Compound & System & Theory & Remark & Distance of the departing oxygen atom from the attacked tellurium atom [angstrom] & Te–N_mol distance at the attacked Te [angstrom] & Internuclear distance r from the transferred H to the N of the attacking molecule [angstrom] & Distance of the transferred hydrogen atom from the leaving oxygen atom [angstrom] \\
\hline
amorphous TeO$_2$ network & reaction Te-O + NH3 → Te-NH2 + H-O of one molecule with one Te-O bond, once the molecule has reacted with one 1.95 Å bond between the attacked Te (bonded to 4 O) and the leaving O (bonded to 2 Te, bond angle 134°), selected for its low transition state & r²SCAN+rVV10 & a learned potential made the glass; other bonds change too & 2.48 & 2.00 & 3.01 & 0.99 \\